Within DFT-r2SCAN, hexagonal Co5Pd2SiGe3 (P-6m2) (at 6 GPa) is found to have a density of states within about 0.4 eV of the Fermi energy of 0.505 states/eV per atom, a spin polarization around the Fermi energy of -33.12 % and a largest atomic spin magnetic moment of 1.744 μ_B.
Within DFT-PBEsol, cubic K2ScCuI6 (Fm-3m) is found to have a theoretical lowest direct bandgap of 1.698 eV.
Within DFT-PBEsol, AgCuAl2 (P-6m2) (-1% biaxial strain in the (0001) plane) is found to have a relative change in the (0001) interplanar spacing of 0.586 %.
rhombohedral Ta4C3 (R3m) was studied in PET-OMAD-S (machine-learned potential), where its cell volume per atom equals 12 Å3/atom.
Within PET-OMat-S (machine-learned potential), orthorhombic TiNbAl6 (Cmmm) (under uniaxial strain of -1% in the [100] direction) (remark: without LO-TO splitting) is found to have a highest optical phonon frequency at Γ of 388 1/cm.
In2Ga6TeSe7 (P3m1) (+3.6% shear strain between [1-100] and [0001]) was studied in HSE06@PBE, where its theoretical VBM–CBM gap equals 1.0 eV.
LiMnPO4 (I-4) was studied in SCAN, where its largest atomic spin magnetic moment equals 4.511 μ_B. When LiMnPO4 (olivine, Pnma) is measured, the ordered moment is 5.2 μB (for Mn, neutron diffraction).
Within TPSS, orthorhombic ordered Mg0.625Cd0.375S (P222) (remark: doubtful: it includes the strain energy of another functional's geometry) is found to have a heat of formation of -1.2 eV/atom.